The reaction O-Hf(NEtMe)3* → O-HfH(NEtMe)2* + MeN=CHMe (β-hydride elimination; following O-H* + Hf(NEtMe)4 → O-Hf(NEtMe)3* + HNEtMe; the grafted Hf is bonded to two O of the surface) on hydroxylated monoclinic HfO2(-111) with 2.3×10¹⁴ cm⁻² terminal and 2.3×10¹⁴ cm⁻² bridging OH groups (1.31 nm² supercell) was studied in ωB97M-V//r²SCAN+rVV10 (remark: not checked against measurements), where its reaction barrier equals 2.05 eV, its reverse barrier from the adsorbed products equals 0.37 eV and its overall barrier height, largest energy difference between any state and a later, higher one, counting desorption equals 2.17 eV. Within optB88-vdW//r²SCAN+rVV10, the reaction O-H* + Mo(cht)(CO)3 → O-Mo(CO)3(cht·H)* (Mo(cht)(CO)3 = tricarbonyl(cycloheptatriene)molybdenum) on β-Si3N4(0001) with surface group densities of 6.0 nm⁻² (OH) and 6.0 nm⁻² (NH) (surface cell area 1.50 nm²) (remark: r2SCAN+rVV10 missed its lab check on barriers; the slab has a lower form) is found to have an Ea from the adsorbed state of 1.28 eV and an ETS relative to the separated reactants of 0.37 eV. The reaction O-H* + AlMe3 → O-AlMe2* + CH4 (first ligand exchange) on amorphous SiO2 with 4.1 OH per nm² (1.45 nm² cell) was studied in RPBE//r²SCAN+rVV10 (remark: r2SCAN+rVV10 missed its lab check on barriers; one patch of a glass that a learned potential made), where its Ea (from the adsorbed state) equals 0.38 eV, its TS energy relative to isolated reactants equals 0.14 eV and its reverse barrier from the adsorbed products equals 1.97 eV. Within r²SCAN+rVV10, the etch step (*Si)Si(OH)3 + H2O(g) + NH3(g) → *SiH + NH3(g) + Si(OH)4(g) (H2O breaking the last Si-Si back bond, with NH3 as the proton's relay; once the site has reacted with 2 H2O) on Si(111) with a monolayer of H (one on each outermost Si atom) (cell area 1.15 nm²) (remark: this method missed its lab check on barriers; a higher saddle may lie on the way) is found to have an energy barrier from the adsorbed reactants to the transition state of 0.85 eV and a TS energy relative to isolated reactants of -0.23 eV. Within HSE06-D3(BJ)//r²SCAN+rVV10, the etch step (*Ge)2(*GeCl)GeCl → the surface without it + GeCl2(g) (GeCl2 leaving, with its neighbour's Cl; once the site has reacted with 1 Cl2) on clean Ge(100)-p(2×2) with buckled dimers (1.28 nm² supercell) (remark: r2SCAN+rVV10 missed its lab check on barriers; a higher saddle may lie on the way; for the first to leave a perfect terrace; it's only for a move to another site; other bonds change too; the saddle covers only part of the step; the saddle may be that of another motion) is found to have an activation energy Ea of 2.58 eV, a reverse activation energy from an intermediate of 0.70 eV and a maximum energy climb along the path through desorption, from any state to a later one of 4.03 eV. The reaction Ge2H6(g) + H* → GeH3* + GeH4(g) (exchange with a surface group; the molecule's Ge atom gives one of its own H atoms to the leaving group, and takes the surface's) at a surface Si atom on strained Si0.5Ge0.5(001)-(2×1):H, lattice-matched in plane to Si (strain −2.0%) (2.36 nm² supercell) was studied in r²SCAN+rVV10 (remark: not checked against measurements; a lower path may exist; one random arrangement of the alloy), where its activation barrier from the adsorbed state equals 1.78 eV, its ETS relative to separated reactants equals 1.42 eV, its reverse barrier from the adsorbed products equals 1.73 eV and its overall barrier height, largest energy difference between any state and a later, higher one, counting desorption equals 1.78 eV. Within rev-vdW-DF2//r²SCAN+rVV10, the reaction H2O(g) → OH* + H* (dissociative adsorption; OH goes to the Si atom and H to the C atom) at an atom of a step's edge and a top atom bonded to it (bare Si and bare C) on otherwise H-covered 4H-SiC(000-1) with bilayer steps (2.62 nm² cell) (remark: r2SCAN+rVV10 missed its lab check on barriers) is found to have an activation barrier from the adsorbed state of 0.10 eV, an ETS relative to separated reactants of -0.72 eV and a backward reaction barrier of 2.89 eV. Within rev-vdW-DF2//r²SCAN+rVV10, the reaction InCH3(g) + H* → InH(CH3)* (insertion in a surface bond) at a surface Ga atom on H-covered GaN(0001) (H on three top atoms in four, 1.05 nm² cell) (remark: not checked against measurements) is found to have an activation barrier from the adsorbed state of 1.56 eV and an ETS relative to separated reactants of -0.43 eV.